Calculated properties

La2Sc2Pt2O (space group I4/mmm, #139) by r2SCAN → atomic volume 21 Å³ per atom
Mn(BH4)2 (space group P-4n2, #118) by r2SCAN → VB1–VB2 splitting in the spin channel of the VBM 0.14 eV
Ba3Cu4Si2 (space group C2/m, #12) by r2SCAN → atomic volume 24 Å³ per atom
ScPdAl (space group Pnma, #62) by r2SCAN → C_abs/V of a small sphere in water (400–700 nm) 20 μm²/μm³, C_abs/V of a small sphere in water (700–1350 nm) 5.0 μm²/μm³
Ti3CS (space group Cmcm, #63) by r2SCAN → formation energy from the elements -1.2 eV atom⁻¹
Na2ZnO2 (space group P2_1/c, #14) by r2SCAN with spin–orbit coupling → spin splitting of the valence band 0.00 meV, valence-band linear Rashba/Dresselhaus spin-splitting coefficient 0.00 eV Å, conduction-band spin splitting 0.00 meV, SOC-induced spin-splitting parameter α (conduction band) 0.00 eV Å
ZrNi5Al2 (space group I4/mmm, #139) by r2SCAN → interband ε2 at 3 eV 16, interband ε2 at 5 eV 10
TaCoIr (space group C2/m, #12) by r2SCAN → tantalum 5d density of states at the Fermi energy per eV per tantalum atom 0.43, cobalt 3d density of states at the Fermi energy per eV per cobalt atom 0.47, iridium 5d density of states at the Fermi energy per eV per iridium atom 0.22
SrRu2Ga3 (space group Cmcm, #63) by r2SCAN → free-carrier plasma energy without interband screening 3.36 eV, minimum unscreened ħω_p over polarizations 2.46 eV, energy of the lowest-lying plasmon 14.67 eV, LSPR quality factor −ε′/ε″ (λ = 633 nm) 0.50, solar absorptance of an opaque sample 41 %, daylight transmission at 10 nm thickness 43 %
Nb8Sn (space group I4/mmm, #139) by r2SCAN → density of states at the Fermi level with spin-orbit coupling 1.11 per eV per atom
Li3LuS3 (space group R-3) by r2SCAN → formation energy from the elements -1.8 eV atom⁻¹
Hf2IrGe2 (space group P4/mbm, #127) by r2SCAN → G 92.1 GPa, modulus of elasticity 236 GPa, Poisson's coefficient ν 0.28, ρ_calc 13.5 g/cc, bulk modulus 179 GPa, A^U 0.27